Calculated properties

- H in-diffusion at Si-terminated CoSi2(111), 2.0 H atoms per nm², from the lowest-energy adsorption site to the lowest-energy subsurface site at depth ≤ 2.58 Å: r2SCAN+rVV10 on rescaled rev-vdW-DF2 geometries (remark: not checked against measurements; the thin clean slab is slightly more stable with its upper planes slid) overall energy barrier without zero-point correction 1.45 eV
- a-SiCN:H (21 at.% H, Si46N32C26H28), reaction Si-C + H2O → Si-OH + H-C of one molecule with one Si-C bond, scission of one 1.92 Å bond chosen for its low-lying transition state, with 2 N and 2 C around the attacked silicon and 1 H and 3 Si around the leaving carbon, whose other bonds lie 84°, 111° and 113° from it: rev-vdW-DF2 on r2SCAN+rVV10 geometries (remark: not checked against measurements; the glass is a bond-switching model; this glass's gap and easiest reactions may be those of defects; counted from a lower form of the glass) initial-state energy (molecule next to the bond) referenced to the free gas and the bare glass 0.14 eV
- amorphous indium gallium zinc oxide with an atomic ratio of In:Ga:Zn = 5:1:3, O atom (of a hydroxyl; neighbours In at 2.19 Å (which has 6 O), In at 2.21 Å (6 O), In at 2.44 Å (6 O); H at 0.966 Å; 0.97 Å from the defect) at interstitial H (charge +1; as a hydroxyl; nearest metals Zn at 2.3 Å, In at 2.6 Å, In at 2.7 Å, In at 2.7 Å and Zn at 3.0 Å), broadening = 1 eV, energy calibrated to expt. ZnO peak: LAK with a full core hole on r2SCAN geometries (remark: such values missed their lab check; a learned potential made the glass) oxygen K-edge XAS onset (0.25 Mb cross-section threshold) 532.86 eV, center of mass of the O K-edge XAS spectrum between 528 and 548 eV 539.52 eV, energy of the 1st of 3 peaks in the oxygen K-edge X-ray absorption spectrum 534.9 eV, O K-edge absorption peak energy (2nd of 3 peaks) 541.2 eV, hν at O K-edge XAS peak 3 of 3 547.0 eV
- zirconium monocarbide in Fm-3m, Ru solute, rich conditions defined by equilibrium with the elemental solids or by vacancy formation energies falling to zero, other intermetallic or compound phases disregarded: RPBE on r2SCAN geometries (remark: the same calculation in r2SCAN missed its lab check) activation energy for C-vacancy-mediated diffusion at equilibrium under Zr-rich conditions, referenced to the most stable site 3.59 eV, activation energy for C-vacancy-mediated diffusion at equilibrium under C-rich conditions, referenced to the most stable site 6.22 eV
- the reaction Si(CH3)(N(C(CH3)(NCH3))(CH3))* → SiN(C(CH3)(NCH3))(CH3)* + CH3* on Co(0001): r2SCAN+rVV10//rev-vdW-DF2 (remark: not checked against measurements) reaction energy at infinite separation of the adsorbed species 0.26 eV
- β-silicon nitride, Al substitutional on Si neighboring an O interstitial defect (Al(Si)–O(i)), charge +1, spin 1, about C1 symmetry, nucleus: Si with 4 N at 1.72 to 1.74 Å, 3.49 Å from the atom with the most spin: PBEsol on HSE06 geometries (remark: the isotropic part lacks core polarization) Fermi-contact hyperfine coupling a for silicon-29 7.57 MHz, b(²⁹Si) (A∥ = a + 2b) 0.18 MHz
- 2D heterojunction of monolayer PtSe2 and polar α-In2Se3-structured monolayer Ga2Se3, 1×1 PtSe2 on the tetrahedral side of a 1×1 polar layer strained to match, P toward PtSe2: rev-vdW-DF2 with spin-orbit coupling (remark: not checked against measurements) E_CBM(PtSe2) − E_CBM(polar layer) -0.381 eV, PtSe2 CBM referenced to the vacuum level on the polar-layer side -5.411 eV
- m-hafnium dioxide, Ir interstitial defect (Ir(i)), μ_tot(q = +1) = 0 μB, μ_tot(q = 0) = 1 μB: DD-r2SCAN + one-dimensional multiphonon theory with HSE06 coupling (remark: one charge is never the lowest (negative U); the carrier changes its orbital on the way; from an extrapolated curve; near or past the s-wave limit, so it only shows fast capture; such values missed their lab check badly, and real capture can be far faster) electron capture cross section by direct multiphonon emission at 300 K for the defect in charge state +1 1.9e-13 cm²
- 4H-silicon carbide in P6_3mc, F substitutional on C neighboring a Si monovacancy (F(C)–V(Si)), 4H polytype, charge +2, spin 3/2, on the hexagonal site of Si and the quasi-cubic site of C, about Cs symmetry, nucleus: C with 4 Si at 1.87 to 1.90 Å, 2.91 Å from the atom with the most spin, mean of 2 alike: DD-PBE0 on HSE06 geometries (remark: a state with opposed spins is lower; not HSE06's ground state) isotropic ¹³C hyperfine coupling constant 6.15 MHz, b(¹³C) (where A∥ = a + 2b) 1.69 MHz, integrated spin magnetization in the atom's Voronoi volume 0.046 electrons
- gas-phase unimolecular decomposition of the SnFCl cation to SnCl + F⁺: ωB97M-V//ωB97X-D3(BJ) (remark: not checked against measurements) dissociation energy at 0 K 12.08 eV
- bare Rh(111) surface, F atom (bonded to C; one of 3 alike) of intact adsorbed CF3, coverage 1.01 × 10¹⁴ cm⁻²: PBEsol ΔSCF on r2SCAN+rVV10 geometries (remark: its lab check passed, but had no case like this) F 1s binding energy (referenced to the Fermi level, calibrated to one measured line) 685.68 eV
- α′-Ag3In in Pm-3m: r2SCAN+SOC (remark: not checked against measurements) squared Drude plasma energy 72.8 eV²
- gaseous trimethylbismuth (BiMe3), Bi atom (bonded to 3 C), isolated gas-phase molecule: RPBE ΔSCF on r2SCAN+rVV10 geometries (remark: its lab check passed, but lacked some of these elements; its calibration, in a metal, may not carry over) Bi 4f7/2 BE (vs. E_vac, one-point calibration to experiment) 163.35 eV
- bare Cu(111) surface, Si atom (in C6H16NSi; bonded to 2 H and N, and to 3 Cu of the surface) of reacted SiH3(NiPr2) (split into C6H16NSi (on Cu) and H (on Cu)), coverage 1.14 × 10¹⁴ cm⁻²: r2SCAN+rVV10 (remark: other products may be lower) shortest Si–H bond 1.49 Å, length of the longest silicon–hydrogen bond 1.62 Å, d(Si–N) 1.72 Å, closest Si–Cu contact distance to the surface 2.33 Å, maximum Si–Cu bond distance to the substrate 2.57 Å, height z (z = 0 at the top heavy atom of the adsorbate-free surface) 1.9 Å
- PF surface species on an MoSi2(112) slab (tetragonal, Si-terminated): r2SCAN+rVV10//rev-vdW-DF2 (remark: the same calculation in rev-vdW-DF2 missed its lab check) E_form (ref. HF(g), PH3(g), H2(g)) -1.01 eV
- zinc-blende gallium(III) arsenide in F-43m, Si substitutional on As neighboring a Si substitutional on Ga (Si(As)–Si(Ga)), charge state 0, C_3v symmetry: HSE06 at r2SCAN's lattice d(Si–Si) at the defect (64-site cell, 1 k-point) 2.345 Å